Calculated properties

an additional S atom in a-Ti42Si8N50 (averaged over structural models, excluding tunneling) was studied in RPBE + harmonic transition-state theory on rescaled r2SCAN geometries and vibrations (remark: not checked against measurements; the glass itself settled at a site, which makes this unsure; a most stable site has a host atom moved to another place, and a lower one may have been missed; mostly host atoms move at a saddle, so the prefactor is poor; a cell of the glass isn't fully settled; the settled glass's own saddles weren't calculated, which makes the barrier unsure; a site's energy may be too low, if the glass itself settled; for H in metallic glasses such barriers are mostly above the measured ones; a learned potential made the glass; may be off by several orders of magnitude), where its log10 of the diffusivity in m²/s (25 °C) equals -65.9, its log10 of the diffusivity in m²/s (100 °C) equals -54.0 and its log10 of the diffusivity in m²/s (400 °C) equals -32.9.
Diffusion of interstitial Cl in CoSi in #198 was studied in r2SCAN+rVV10 + harmonic transition-state theory on rescaled r2SCAN geometries and vibrations (remark: not checked against measurements; the small cell strains the interstitial, raising its energy; the small cell strains the saddle, raising its energy; one saddle of the network is mostly a move of host atoms, with an assumed prefactor; an unconverged hop may be higher; a lower path may have been missed; most of the impurity would be trapped at vacancies, so a measured diffusivity would be lower), where its log10 of the diffusivity in m²/s (100 °C) equals -16.7, its log10 of the diffusivity in m²/s (400 °C) equals -12.6, its log10 of the diffusivity in m²/s (800 °C) equals -10.7, its activation energy of diffusion (Arrhenius slope at 400 °C) equals 0.68 eV and its log10 of the diffusion prefactor D0 in m²/s (400 °C) equals -7.5.
Within r2SCAN + harmonic transition-state theory, an additional B atom in a-Ti37Al27C36 (averaged over structural models, excluding tunneling) (remark: not checked against measurements; a most stable site has a host atom moved to another place, and a lower one may have been missed; for H in metallic glasses such barriers are mostly above the measured ones; a learned potential made the glass; may be off by several orders of magnitude) is found to have a log10 of the diffusivity in m²/s (25 °C) of -47.5, a log10 of the diffusivity in m²/s (100 °C) of -39.3 and a log10 of the diffusivity in m²/s (400 °C) of -24.6.
Diffusion of interstitial C in NiSi in #62 (direction of minimum diffusion coefficient: [010]) was studied in r2SCAN + harmonic transition-state theory (remark: not checked against measurements; one hop wasn't confirmed by a DFT saddle, so a barrier may be higher; reaching this path from the most stable site may cost more), where its log10 of the diffusivity in m²/s (100 °C) equals -21.5, its log10 of the diffusivity in m²/s (400 °C) equals -14.7, its log10 of the diffusivity in m²/s (800 °C) equals -11.5, its activation energy of diffusion (Arrhenius slope at 400 °C) equals 1.14 eV and its log10 of the diffusion prefactor D0 in m²/s (400 °C) equals -6.1.
an extra N atom in amorphous Ru37Ta37N26 (mean over cells, no tunneling) was studied in PBEsol + harmonic transition-state theory on rescaled r2SCAN geometries and vibrations (remark: not checked against measurements; exchange with the host's own atoms wasn't searched, and may be easier; for H in metallic glasses such barriers are mostly above the measured ones; a learned potential made the glass; may be off by several orders of magnitude), where its log10 of the diffusivity in m²/s (25 °C) equals -41.8, its log10 of the diffusivity in m²/s (100 °C) equals -34.7 and its log10 of the diffusivity in m²/s (400 °C) equals -22.1.
Within r2SCAN + harmonic transition-state theory, diffusion of interstitial P in RhSi in #62 (P on the Si site with that Si atom displaced, slowest direction, along [100]) (remark: not checked against measurements; the lowest interstitial has a host atom off its site, which may take a high barrier to reach; in the undisturbed crystal it would dissolve less, bind to vacancies more strongly and perhaps move faster; one saddle of the network is mostly a move of host atoms, with an assumed prefactor; one hop wasn't confirmed by a DFT saddle, so a barrier may be higher; most of the impurity would be trapped at vacancies, so a measured diffusivity would be lower; reaching this path from the most stable site may cost more) is found to have a log10 of the diffusivity in m²/s (100 °C) of -25.1, a log10 of the diffusivity in m²/s (400 °C) of -17.1, a log10 of the diffusivity in m²/s (800 °C) of -13.4, an activation energy of diffusion (Arrhenius slope at 400 °C) of 1.33 eV and a log10 of the diffusion prefactor D0 in m²/s (400 °C) of -7.2.
an additional O atom in a-Ti35Si22N43 (averaged over structural models, excluding tunneling) was studied in RPBE + harmonic transition-state theory on rescaled r2SCAN geometries and vibrations (remark: not checked against measurements; mostly host atoms move at a saddle, so the prefactor is poor; a most stable site has a host atom moved to another place, and a lower one may have been missed; a site's energy may be too low, if the glass itself settled; a cell of the glass isn't fully settled; the settled glass's own saddles weren't calculated, which makes the barrier unsure; for H in metallic glasses such barriers are mostly above the measured ones; a learned potential made the glass; may be off by several orders of magnitude), where its log10 of the diffusivity in m²/s (25 °C) equals -45.2, its log10 of the diffusivity in m²/s (100 °C) equals -37.4 and its log10 of the diffusivity in m²/s (400 °C) equals -23.7.
Diffusion of interstitial O in Re in #194 (in the direction of most rapid transport, [001]) was studied in PBEsol + harmonic transition-state theory on rescaled r2SCAN geometries and vibrations (remark: the same calculation in r2SCAN missed its lab check on diffusivities; reaching this path from the most stable site may cost more), where its log10 of the diffusivity in m²/s (100 °C) equals -20.9, its log10 of the diffusivity in m²/s (400 °C) equals -14.5, its log10 of the diffusivity in m²/s (800 °C) equals -11.4, its activation energy of diffusion (Arrhenius slope at 400 °C) equals 1.08 eV and its log10 of the diffusion prefactor D0 in m²/s (400 °C) equals -6.4.
Diffusion of interstitial B in W in #223 was studied in r2SCAN + harmonic transition-state theory (remark: this method missed its lab check on diffusivities), where its log10 of the diffusivity in m²/s (100 °C) equals -15.6, its log10 of the diffusivity in m²/s (400 °C) equals -11.6, its log10 of the diffusivity in m²/s (800 °C) equals -9.7, its activation energy of diffusion (Arrhenius slope at 400 °C) equals 0.66 eV and its log10 of the diffusion prefactor D0 in m²/s (400 °C) equals -6.6.
Diffusion of interstitial He in ZrSi2 in #63 (in the direction of most rapid transport, [001]) was studied in r2SCAN+rVV10 + harmonic transition-state theory on rescaled r2SCAN geometries and vibrations (remark: not checked against measurements; most of the impurity would be trapped at vacancies, so a measured diffusivity would be lower; reaching this path from the most stable site may cost more), where its log10 of the diffusivity in m²/s (100 °C) equals -22.0, its log10 of the diffusivity in m²/s (400 °C) equals -14.9, its log10 of the diffusivity in m²/s (800 °C) equals -11.5, its activation energy of diffusion (Arrhenius slope at 400 °C) equals 1.21 eV and its log10 of the diffusion prefactor D0 in m²/s (400 °C) equals -5.9.
Within PBEsol + harmonic transition-state theory on rescaled r2SCAN geometries and vibrations, diffusion of interstitial He in Ti5Si3 in #193 (along the slowest direction, in the (001) plane) (remark: not checked against measurements) is found to have a log10 of the diffusivity in m²/s (100 °C) of -37.6, a log10 of the diffusivity in m²/s (400 °C) of -23.2, a log10 of the diffusivity in m²/s (800 °C) of -16.5, an activation energy of diffusion (Arrhenius slope at 400 °C) of 2.40 eV and a log10 of the diffusion prefactor D0 in m²/s (400 °C) of -5.2.
Within r2SCAN+rVV10 + harmonic transition-state theory on rescaled r2SCAN geometries and vibrations, diffusion of interstitial Ar in Mo3Si in #223 (remark: not checked against measurements; the small cell strains the interstitial, raising its energy; most of the impurity would be trapped at vacancies, so a measured diffusivity would be lower) is found to have a log10 of the diffusivity in m²/s (100 °C) of -11.5, a log10 of the diffusivity in m²/s (400 °C) of -9.3, a log10 of the diffusivity in m²/s (800 °C) of -8.3, an activation energy of diffusion (Arrhenius slope at 400 °C) of 0.36 eV and a log10 of the diffusion prefactor D0 in m²/s (400 °C) of -6.7.
F migration by the interstitial mechanism in NbN in P-6m2 (in the slowest direction, within the (001) plane) was studied in r2SCAN+rVV10 + harmonic transition-state theory on rescaled r2SCAN geometries and vibrations (remark: not checked against measurements), where its log10 of the diffusivity in m²/s (100 °C) equals -65.3, its log10 of the diffusivity in m²/s (400 °C) equals -38.7, its log10 of the diffusivity in m²/s (800 °C) equals -26.4, its activation energy of diffusion (Arrhenius slope at 400 °C) equals 4.41 eV and its log10 of the diffusion prefactor D0 in m²/s (400 °C) equals -5.7.
Within r2SCAN + harmonic transition-state theory, an additional N atom in a-Ti35Al15N50 (averaged over structural models, excluding tunneling) (remark: not checked against measurements; an unconverged hop may be higher; exchange with the host's own atoms wasn't searched, and may be easier; for H in metallic glasses such barriers are mostly above the measured ones; a learned potential made the glass; may be off by several orders of magnitude) is found to have a log10 of the diffusivity in m²/s (25 °C) of -63.4, a log10 of the diffusivity in m²/s (100 °C) of -52.0 and a log10 of the diffusivity in m²/s (400 °C) of -31.8.
Within r2SCAN + harmonic transition-state theory, Cl migration by the interstitial mechanism in RuO2 in P42/mnm (at rest Cl takes a site of O and pushes that atom out, in the slowest direction, within the (001) plane) (remark: not checked against measurements; run without spin, though r2SCAN would give the crystal moments; one saddle of the network is mostly a move of host atoms, with an assumed prefactor; an unconverged hop may be higher; most of the impurity would be trapped at vacancies, so a measured diffusivity would be lower; reaching this path from the most stable site may cost more) is found to have a log10 of the diffusivity in m²/s (100 °C) of -21.2, a log10 of the diffusivity in m²/s (400 °C) of -15.1, a log10 of the diffusivity in m²/s (800 °C) of -12.4, an activation energy of diffusion (Arrhenius slope at 400 °C) of 1.00 eV and a log10 of the diffusion prefactor D0 in m²/s (400 °C) of -7.7.
Diffusion of interstitial He in Ru2Al3 in #139 (along the fastest diffusion direction, in the (001) plane) was studied in r2SCAN + harmonic transition-state theory (remark: not checked against measurements; most of the impurity would be trapped at vacancies, so a measured diffusivity would be lower; reaching this path from the most stable site may cost more), where its log10 of the diffusivity in m²/s (100 °C) equals -12.0, its log10 of the diffusivity in m²/s (400 °C) equals -9.4, its log10 of the diffusivity in m²/s (800 °C) equals -8.2, its activation energy of diffusion (Arrhenius slope at 400 °C) equals 0.43 eV and its log10 of the diffusion prefactor D0 in m²/s (400 °C) equals -6.1.